Compound; Case; Functional; Remark; Result
an extra Al atom in phosphosilicate glass with one P to eight Si; Fermi level at mid-gap; r2SCAN; "not checked against measurements; the glass is a bond-switching model"; most stable charge state 1 e
In-Zn-O in the amorphous phase (In:Zn at. ratio 1:5); "Zn atom (bonded to 3 O; to 4 O without the defect; 2.65 Å from the defect) at an O vacancy (charge +2; the missing O was bonded to 4 Zn; nearest metals Zn at 2.1 Å, Zn at 2.5 Å, Zn at 2.6 Å, Zn at 2.7 Å and Zn at 3.7 Å)"; r2SCAN; "not checked against measurements; a learned potential made the glass; includes a lasting rearrangement of the glass; without the cell's charged background, about 0.2 eV higher per unit of positive charge; with the core hole its sign may differ"; "initial-state Zn 1s binding-energy shift (relative to its element's mean in the defect-free film) 1.25 eV; initial-state Zn 1s binding-energy shift (relative to the same atom without the defect) 0.82 eV"
[Ru(H2O)6]³⁺ + CH4N2O ⇌ [Ru(CH4N2O)(H2O)5]³⁺ + H2O in water; ligand, in any protonation state: urea; r²SCAN-D4/SMD//B3LYP-D4 with 12 explicit outer waters; "the same calculation in ωB97M-V/SMD missed its lab check; the method's mean absolute error on like measurements is 1.9 log units"; log10 of the binding constant at 25 °C 0.9
Ti(CH3CH(CH2)CH3)Br3* + H* → TiBr3* + CH3CH(CH3)CH3* on the Al-terminated Al3Ti(110) surface; -; harmonic transition-state theory on RPBE//rev-vdW-DF2; -; "log10 of the forward rate constant in s⁻¹ (200 °C, per site at unit coverages) 8.6; log10 of the forward rate constant in s⁻¹ (300 °C, per site at unit coverages) 9.5; log10 of the forward rate constant in s⁻¹ (400 °C, per site at unit coverages) 10.1"